{"compound": "AlZrCN", "space_group": "P4/mmm", "system": "ε_biax = -0.75% in the (001) plane", "method": "GGA-PBEsol", "strain perpendicular to the (001) plane [%]": 0.548}
{"compound": "SnSSe", "system": "two-dimensional crystal, +1.5% in-plane uniaxial strain perpendicular to the shortest lattice vector, other dimensions fixed", "method": "r²SCAN", "remark": "doubtful", "conduction band minimum below the vacuum level [eV]": 5.50}
{"compound": "HfTi4N5", "space_group": "I4/m", "system": "+2% uniaxial strain along [001]", "method": "r²SCAN", "length of lattice vector a [Å]": 6.783, "c [Å]": 4.401, "ρ_calc [g cm⁻³]": 7.215, "mean distance to the closest neighbouring atom [Å]": 2.105, "distance from titanium to the closest atom in its first coordination shell [Å]": 2.091, "distance from titanium to the furthest atom in its first coordination sphere [Å]": 2.201}
{"compound": "Ta3SnS6", "space_group": "P63/mcm", "system": "ε_biax = -0.8% in the (11-20) plane", "method": "GGA-PBEsol", "atomic volume [Å^3/atom]": 20.3}
{"compound": "Cs2HfPAs", "space_group": "Immm", "method": "GGA-PBE", "atomic volume [Å^3/atom]": 41.0}
{"compound": "ordered Ta0.5Nb0.5N", "space_group": "P-6m2", "system": "+2% axial strain along [0001] at fixed cross-section", "method": "optB88-vdW", "N(E) within ~0.2 eV of E_F [states/eV per atom]": 0.054, "E_strained − E_unstrained [meV atom⁻¹]": 10.10, "applied uniaxial stress (σ > 0 for tension) [GPa]": 14.86}
{"compound": "YZrTaV", "space_group": "Pmm2", "method": "GGA-PBEsol", "atomic volume [Å^3/atom]": 20.1}
{"compound": "LaRu3Si2", "space_group": "P6/mmm", "system": "+3% axial strain along [0001] at fixed cross-section", "experimental value": "unstrained LaRu3Si2 (phase not stated): band gap 0 eV (a metal, no gap)", "method": "r2SCAN+SOC", "remark": "doubtful: it relaxed to a cell whose proportions differ from the given one's by over 8%", "theoretical energy band gap [eV]": 0.00}
{"compound": "Ga2NAs", "space_group": "P3m1", "method": "MACE-MPA-0 (machine-learned potential)", "C44 [GPa]": 31.62}
{"compound": "ordered Mg0.75Zn0.25O", "space_group": "Cmmm", "system": "ε_biax = -1.2% in the (001) plane", "method": "MACE-MPA-0 (machine-learned potential)", "E_strained − E_unstrained [meV atom⁻¹]": 2.990, "mean in-plane normal stress in the tension-positive convention [GPa]": -4.156}
{"compound": "Hg5STe4", "space_group": "I4/mmm", "method": "AM05", "atomic volume [Å^3/atom]": 25.3}
{"compound": "GdSeS", "space_group": "P4/nmm", "system": "+2.25% shear strain between [100] and [001]", "method": "GGA-PBE", "remark": "doubtful", "N(E) within ~0.2 eV of E_F [states/eV per atom]": 0.350, "near-E_F spin polarization [%]": -50.59}